DFT results

Compound & Case & Theory & Remark & Reaction energy (from the separated reactants to the adsorbed products) [eV] & Reaction energy (from the separated reactants to the separated products) [eV] \\
\hline
amorphous HfO2 surface with an OH density of 6.7 nm⁻² & reaction O-H* + HfCl4 → O-HfCl3* + HCl at a full inhibitor layer of pivalic acid (bound by tBuCOOH + OH* → C5H9O2* + H2O; 3.3 per nm²), 1.19 nm² periodic slab model & optB88-vdW//r²SCAN+rVV10 & not checked against measurements; one patch of a glass that a learned potential made; the inhibitors move aside, over an unknown barrier & -0.91 & -0.21 \\